- (H3O)4RhHfF12 [P-1]: r2SCAN+rVV10 volume 9.7 Å³ per atom
- GaOF [Pnma], (100) surface: r²SCAN surface energy 0.54 J/m²
- cubic aluminum antimonide, (110)-oriented surface: r²SCAN (remark: on (110), nearest to Al and Sb) energy of CH4's fragments side by side in r2SCAN 0.56 eV
- VCrGeC [P-3m1], (10-11)-oriented surface, no spin: GGA-PBEsol surface energy 2.02 J/m²
- LuYO3 [P3m1]: r²SCAN density 7.90 g/cm³, energy above competing phases 70 meV/atom, cohesive energy 7.19 eV/atom
- covellite cupric sulfide [P63/mmc], no spin: r2SCAN+rVV10 energy of formation -0.28 eV per atom [lab value: CuS (P63/mmc): formation enthalpy -53.1 kJ/mol (298 K)]
- PtBi2 [P31m]: r2SCAN+D4 net moment 0.00 μB per atom
- BeCdGe2P4 [I-4], (100) surface: r²SCAN ionization potential 5.25 eV